Computed values

AgZnSO4F (C2/c), on the lattice of NaZnSO4F by evGW@r2SCAN -> calculated band gap 6.56 eV
LaCa₂S₃ (P-3m1, #164) by HSE06 -> calculated band gap 0.00 eV
In3Al2P3Sb2 (Imm2) by LDA (remark: doubtful: the gap is so narrow that the bands may be crossed or inverted) -> calculated band gap 0.09 eV
GdInAl3 (I4mm) by PBEsol (remark: not the ground state) -> calculated band gap 0.00 eV
Lu2AuCuGe2 (P3m1) by HSE06 -> calculated band gap 0.00 eV
GaTiSr₂N (P4/mmm, #123) by HSE06 -> calculated band gap 0.00 eV
TaNb2 (Cmmm) by HSE06 -> calculated band gap 0.00 eV
NaBiF₄ (sodium bismuth tetrafluoride) (P4/mmm, #123) by LDA -> calculated band gap 3.51 eV